GaAl3PSbAs2 [Amm2]
functional: HSE06@PBE
calculated minimum direct energy gap: 1.356 eV

TaGe2 [Pnma], on the lattice of MoGe2
functional: PW91
electronic density of states near the Fermi level (within about 0.4 eV): 0.457 states/eV per atom

MgCoGeO4 [Imma, orthorhombic]
functional: DFT-PBEsol
enthalpy of formation: -1.73 eV atom⁻¹

CaCdZn2O4 [Amm2, orthorhombic]
functional: PET-OMat-S (machine-learned potential)
bulk modulus K: 94 GPa